{"formula": "BiSc₄IrSb₄I₃₀", "sg": "P1", "case": "Mg_Sc center", "xc": "r²SCAN+rVV10, against HSE06's band edges", "classical capture barrier height in the configuration coordinate diagram [eV]": 3.34, "photon energy at the acceptor emission maximum [eV]": 1.82}
{"formula": "LiBi₃SiO₇", "sg": "P6₃", "case": "N_O center", "xc": "r²SCAN, against HSE06's band edges", "classical capture barrier height in the configuration coordinate diagram [eV]": 1.82}